Calculations on rhombohedral Al2Co3W3 in R32, #155 with r2SCAN yield a volume of 13.4 Å³ per atom. Calculations on trigonal Al3Ti3CN5 in P3m1, #156 with PET-OMat-S (machine-learned potential) yield a volume of 9.2 Å³ per atom.